| Formula | Space group | Method | Result | expt. |
|---|---|---|---|---|
| ZnFe2(AsO4)2(OH)2 | P2_1/c, #14 | PBEsol+DMFT at 600 K with no U on the anions, paramagnetic, at long wavelengths | zero-frequency electronic refractive index n(0) within DMFT 1.87 | ZnFe2(AsO4)2(OH)2 (phase not stated): refractive index 1.94 (at 589 nm, only one index listed) |
| Ba3VO6 | Cmc2_1, #36 | DFT (r2SCAN) | E_form -2.81 eV atom⁻¹ | - |